Within HSE06, a neutral Li interstitial in La3CdAlS7 [P63] (24-atom cell) is found to have a theoretical largest spacing between adjacent energy levels near the Fermi level of 3.141 eV and a theoretical energy separation between the highest filled and lowest empty states of 0.000 eV.
Within r²SCAN+D3(BJ), Ga7NP2As4 [P1] is found to have a theoretical largest spacing between adjacent energy levels near the Fermi level of 0.548 eV and a theoretical energy separation between the highest filled and lowest empty states of 0.548 eV.
Within GW (G₀W₀@r²SCAN), neutral V_{In} in AlIn₂N₄Sc [Amm2, orthorhombic] (supercell of 32 atoms) is found to have a theoretical largest spacing between adjacent energy levels near the Fermi level of 0.870 eV and a theoretical energy separation between the highest filled and lowest empty states of 0.870 eV.
Neutral V_{Sb} (site 1 of 2) in AsGa₂Sb [P1, triclinic] (supercell of 32 atoms) was studied in HSE06, where its theoretical largest spacing between adjacent energy levels near the Fermi level equals 0.649 eV and its theoretical energy separation between the highest filled and lowest empty states equals 0.000 eV. Experiment gives undoped GaAs0.5Sb0.5 (alloy, F-43m) a band gap of 0.81 eV.